Relaxed structures from a DFT study of Zn at the Σ5 (310)[001] symmetric tilt grain boundary in fcc Ir

They can include metastable forms and reference structures, such as a clean host or a free molecule. Learned potentials proposed many of the starting structures, and made any amorphous part.

A bicrystal and its third vector (Ir175Zn), relaxed in r2SCAN:
176
Lattice="7.69 6.0794 0.0053 -7.69 6.0794 0.0053 0.0001 0.024 27.5561" pbc="T T T"
Ir -0.963 2.522 0.585
Ir 2.881 2.524 0.591
Ir -0.963 8.601 0.589
Ir 2.883 8.604 0.591
Ir -6.731 6.669 1.096
Ir -2.886 6.669 1.087
Ir 0.96 6.669 1.087
Ir 4.805 6.669 1.091
Ir -4.81 4.863 1.804
Ir -0.963 4.861 1.804
Ir 2.884 4.863 1.81
Ir -0.963 10.941 1.81
Ir -2.884 3.013 2.311
Ir 0.958 3.013 2.317
Ir -2.884 9.094 2.312
Ir 0.959 9.094 2.312
Ir -0.963 1.214 2.916
Ir -4.807 7.299 2.918
Ir -0.963 7.297 2.913
Ir 2.881 7.299 2.913
Ir -6.729 5.444 3.532
Ir -2.885 5.446 3.533
Ir 0.959 5.446 3.538
Ir 4.803 5.444 3.532
Ir -0.963 3.634 4.181
Ir 2.882 3.633 4.185
Ir -0.963 9.714 4.185
Ir 2.882 9.713 4.185
Ir 0.96 1.821 4.755
Ir -2.883 7.901 4.753
Ir 0.958 7.901 4.753
Ir 4.804 7.901 4.755
Ir -4.806 6.069 5.35
Ir -0.963 6.07 5.353
Ir 2.881 6.069 5.356
Ir 6.727 6.066 5.364
Ir -2.886 4.256 5.969
Ir 0.961 4.256 5.974
Ir 4.804 4.257 5.968
Ir 0.96 10.337 5.973
Ir -0.963 2.41 6.598
Ir 2.888 2.416 6.601
Ir -0.963 8.492 6.606
Ir 2.876 8.495 6.601
Ir -6.718 6.704 7.184
Ir -2.884 6.697 7.172
Ir 0.958 6.697 7.172
Ir 4.792 6.704 7.178
Ir -4.812 4.853 7.796
Ir -0.963 4.853 7.795
Ir 2.886 4.853 7.801
Ir -0.963 10.94 7.791
Ir -2.886 3.04 8.405
Ir 0.96 3.04 8.41
Ir -2.878 9.124 8.424
Ir 0.952 9.124 8.424
Ir -0.963 1.213 9.023
Ir -4.805 7.291 9.025
Ir -0.963 7.297 9.038
Ir 2.879 7.291 9.019
Ir -6.736 5.474 9.585
Ir -2.884 5.478 9.583
Ir 0.959 5.478 9.588
Ir 4.811 5.474 9.585
Ir -0.963 3.648 10.225
Ir 2.881 3.666 10.231
Ir 2.884 9.745 10.231
Ir -0.963 9.748 10.264
Ir 0.961 1.806 10.861
Ir -2.877 7.887 10.866
Ir 0.951 7.887 10.866
Ir 4.803 7.885 10.861
Ir -0.963 6.062 11.429
Ir -4.803 6.098 11.463
Ir 2.878 6.098 11.458
Ir 6.727 6.083 11.468
Ir -2.882 4.246 11.951
Ir 0.956 4.246 11.956
Ir 4.776 4.252 11.966
Ir 0.988 10.331 11.971
Ir -0.963 2.446 12.688
Ir 2.891 2.441 12.683
Ir 2.873 8.521 12.683
Zn -0.963 8.507 12.875
Ir -6.723 6.598 13.196
Ir -2.891 6.582 13.185
Ir 0.965 6.582 13.185
Ir 4.797 6.598 13.19
Ir -2.884 3.596 14.361
Ir 0.958 3.596 14.366
Ir -2.923 9.685 14.363
Ir 0.997 9.685 14.363
Ir -4.804 5.533 14.878
Ir -0.963 5.535 14.856
Ir 2.878 5.533 14.884
Ir 6.727 5.527 14.858
Ir 0.959 1.258 15.587
Ir -2.889 7.337 15.577
Ir 0.963 7.337 15.577
Ir 4.806 7.338 15.587
Ir -0.963 3.108 16.088
Ir 2.87 3.106 16.104
Ir -0.963 9.191 16.059
Ir 2.895 9.185 16.104
Ir -2.882 4.906 16.69
Ir 0.956 4.907 16.695
Ir 4.805 4.903 16.691
Ir 0.96 10.983 16.696
Ir -4.808 6.757 17.322
Ir -0.963 6.76 17.31
Ir 2.882 6.757 17.317
Ir 6.727 6.756 17.319
Ir -2.885 2.489 17.961
Ir 0.96 2.489 17.967
Ir -2.882 8.568 17.956
Ir 0.957 8.569 17.956
Ir -4.808 4.302 18.529
Ir -0.963 4.301 18.528
Ir 2.883 4.302 18.534
Ir -0.963 10.382 18.529
Ir -6.73 6.134 19.144
Ir -2.884 6.135 19.135
Ir 0.958 6.135 19.135
Ir 4.804 6.134 19.139
Ir -0.963 1.866 19.747
Ir -0.963 7.947 19.749
Ir -4.806 7.947 19.759
Ir 2.88 7.947 19.753
Ir -2.886 3.71 20.379
Ir 0.96 3.71 20.384
Ir -2.886 9.79 20.381
Ir 0.96 9.79 20.381
Ir -4.807 5.505 20.945
Ir -0.963 5.505 20.945
Ir 6.727 5.505 20.946
Ir 2.881 5.505 20.951
Ir 0.962 1.268 21.58
Ir -2.884 7.348 21.579
Ir 0.959 7.348 21.579
Ir 4.803 7.348 21.58
Ir -0.963 3.081 22.191
Ir 2.882 3.081 22.196
Ir -0.963 9.161 22.195
Ir 2.882 9.161 22.196
Ir -2.885 4.913 22.795
Ir 0.959 4.913 22.801
Ir 4.805 4.913 22.795
Ir 0.96 10.992 22.8
Ir -4.807 6.726 23.374
Ir -0.963 6.726 23.368
Ir 2.881 6.726 23.369
Ir 6.727 6.725 23.366
Ir -2.885 2.457 24.01
Ir 0.96 2.457 24.016
Ir -2.885 8.536 24.016
Ir 0.96 8.536 24.016
Ir -4.808 4.309 24.634
Ir -0.963 4.311 24.635
Ir 2.882 4.309 24.639
Ir -0.963 10.39 24.64
Ir -6.73 6.105 25.234
Ir -2.886 6.105 25.235
Ir 0.96 6.105 25.24
Ir 4.805 6.105 25.234
Ir -0.963 1.875 25.738
Ir -0.963 7.954 25.743
Ir 2.882 7.954 25.745
Ir -4.808 7.954 25.75
Ir -2.885 3.681 26.462
Ir 0.96 3.681 26.467
Ir -2.885 9.759 26.467
Ir 0.959 9.759 26.467
Ir -4.809 5.614 26.958
Ir -0.963 5.615 26.958
Ir 2.883 5.614 26.964
Ir 6.727 5.615 26.959
